{"formula": "trigonal Hf2TiC3", "sg": "P-3m1, No. 164", "xc": "DFT (PBEsol)", "density of states within about 0.2 eV of the Fermi level [states/eV per atom]": 0.146, "Drude plasma energy (mean over directions) [eV]": 3.580, "Drude plasma energy (in the basal plane) [eV]": 3.531, "Drude plasma energy (along c) [eV]": 3.676, "resistivity times mean free path, ρλ (mean over directions) [10⁻¹⁶ Ω m²]": 25.12, "resistivity times mean free path, ρλ (in the basal plane) [10⁻¹⁶ Ω m²]": 26.32}
{"formula": "cubic Tl3BiF6", "sg": "Fm-3m, No. 225", "case": "at 0.5 GPa", "xc": "DFT (PBE)", "lattice constant a [Å]": 9.762, "density [g/cm³]": 6.684, "mean distance to the nearest neighbour [Å]": 2.537, "shortest distance from Bi to its first shell of neighbours [Å]": 2.263, "longest distance from Bi to its first shell of neighbours [Å]": 2.263, "change in volume [%]": -1.628}
{"formula": "rutile GeO2", "xc": "DFT (PBE)", "lowest optical phonon at the zone centre (negative if imaginary) [cm⁻¹]": 151.0}
{"formula": "Sn2Ge2S3Te", "case": "nanosheet", "xc": "DFT-LDA", "remark": "doubtful", "ionization potential [eV]": 4.84}
{"formula": "HfSTe", "case": "nanosheet, in-plane strain: +2.4%, biaxial", "xc": "PET-MAD-S 1.6 (machine-learned potential)", "lowest optical phonon at the zone centre (negative if imaginary) [cm⁻¹]": 92.98}
{"formula": "monoclinic KNaH2Te2", "sg": "Pm, No. 6", "case": "+3.6% strain along [010], no Poisson relaxation", "xc": "HSE06@PBE", "theoretical smallest direct gap [eV]": 2.866}
{"formula": "trigonal ordered CdS0.5Se0.5", "sg": "P3m1, No. 156", "xc": "GW (G₀W₀@PBE)", "theoretical band gap [eV]": 1.54}
{"formula": "CdHgTe2", "sg": "P-6m2", "case": "started as P-6m2", "xc": "r2SCAN meta-GGA", "remark": "doubtful", "density of states within about 0.2 eV of the Fermi level [states/eV per atom]": 0.127}
{"formula": "theta-Al2O3", "xc": "DFT (PBE)", "hole mass (harmonic mean over directions) [m_e]": 4.273}
{"formula": "tetragonal Ba5ScMn2O10", "sg": "I4/mmm, No. 139", "xc": "PBE+U", "lattice constant a [Å]": 5.512, "lattice constant c [Å]": 19.10}
{"formula": "rhombohedral ordered GaP0.2As0.8", "sg": "R3m, No. 160", "xc": "DFT (PBE)", "volume [Å³ per atom]": 23.1}
{"formula": "γ-TaNO", "case": "+1.6% strain along [100], no Poisson relaxation", "xc": "RPBE", "remark": "doubtful", "hole mass (harmonic mean over directions) [m_e]": 1.188}
{"formula": "tetragonal Mo2ZrCN2", "sg": "I4/mmm, No. 139", "xc": "PET-OMat-S (machine-learned potential)", "bulk modulus [GPa]": 262}
{"formula": "trigonal PbGe2SiO8", "sg": "P3m1, No. 156", "xc": "DFT-LDA", "remark": "doubtful: it includes the strain energy of another functional's geometry", "formation energy [eV per atom]": -1.68}
{"formula": "orthorhombic ZnAl2O4", "sg": "Pnma, No. 62", "xc": "DFT (PBE)", "mean electron effective mass [electron masses]": 0.33}
{"formula": "BiSb3Te6", "case": "nanosheet, in-plane strain: +1%, biaxial", "xc": "PET-OMat-S (machine-learned potential)", "energy relative to the unstrained cell [meV/atom]": 1.356, "mean in-plane stress, positive in tension [N/m]": 0.641}